Ta7Pt (I4/mmm, no. 139), -1% uniaxial strain along [100] / DFT (PBEsol) (remark: without LO-TO splitting) / highest Γ-point phonon frequency: 192 cm-1
In3Al2NSb4 (Imm2) / SevenNet-l3i5 (machine-learned potential) (remark: without LO-TO splitting) / highest Γ-point phonon frequency: 620 cm-1